First-principles data

Ti4TaIr5 (space group P4/mmm) by r2SCAN → unscreened Drude plasma frequency ħω_p 5.14 eV, minimum unscreened plasma energy over polarizations 4.64 eV, lowest plasmon energy 13.30 eV, solar energy absorption of an opaque layer 43 %, luminous transmittance T_lum for a 10 nm thin film 14 %, width of the photon-energy range with hyperbolic dispersion 0.00 eV
strontium calcium vanadium oxide Sr₂CaV₂O₈ (space group R-3m, rhombohedral) by r2SCAN → Vzz(Sr) -12.6 ×10²¹ V/m², η of the EFG at Sr 0.00, Sr quadrupolar coupling constant CQ (absolute value) 93.1 MHz, highest pure quadrupole resonance frequency of strontium 15.5 MHz, Vzz(Ca) -4.89 ×10²¹ V/m², η of the EFG at Ca 0.00
C₁₀H₁₂N₂O₆SZn (space group C2/c, monoclinic) by r2SCAN → r2SCAN band gap before spin-orbit correction 3.26 eV
barium strontium rhenium oxide Ba₂SrReO₆ (space group R-3, rhombohedral) by r2SCAN → magnetic moment at the Re site 0.44 μB
Na₂LuWO₄(PO₄) (space group Ibca, orthorhombic) by r2SCAN → V/N 14 A^3/atom
HfNi12Ga3 (space group P4/mmm) by r2SCAN → saturation magnetization 0.17 T, spin polarisation P(EF) -69 %
Sc-Cu-Ga compound Sc₂Cu₂Ga (space group P4/mbm, tetragonal) by r2SCAN → volume-normalized absorption cross section of a small nanosphere in water (400–700 nm) 19 μm²/μm³, volume-normalized absorption cross section of a small nanosphere in water (700–1350 nm) 5.3 μm²/μm³
scandium hafnium phosphide Sc₃HfP₄ (space group Cmmm, orthorhombic) by r2SCAN → real part of the dielectric function at 633 nm 8.6, imaginary part of the relative permittivity at 633 nm 9.4